DFT results

crystal & case & functional & remark & result \\
\hline
near-interface C_O in an a-HfO$_2$/a-InGaZnO$_4$ stack & 1.0 Å from interface 2 on the amorphous InGaZnO$_4$ side & TASK & one site in one model; a metastable level in HSE06; the glass itself may hold the carrier; includes a wider rearrangement of the stack; the same calculation in HSE06 missed its lab check & +5/+4 CTL referenced to the VBM of amorphous InGaZnO$_4$ 0.90 eV; +3/+2 CTL referenced to the VBM of amorphous InGaZnO$_4$ 2.15 eV; +1/0 CTL referenced to the VBM of amorphous InGaZnO$_4$ 2.16 eV \\
V_Si + 2H complex near the amorphous SiO$_2$/amorphous InGaZnO$_4$ interface & 1.8 Å from interface 1 on the amorphous SiO$_2$ side & TASK & one site in one model; a metastable level in HSE06; includes a wider rearrangement of the stack; the same calculation in HSE06 missed its lab check & +2/+1 CTL referenced to the VBM of amorphous InGaZnO$_4$ 1.27 eV; +1/0 CTL referenced to the VBM of amorphous InGaZnO$_4$ 0.86 eV \\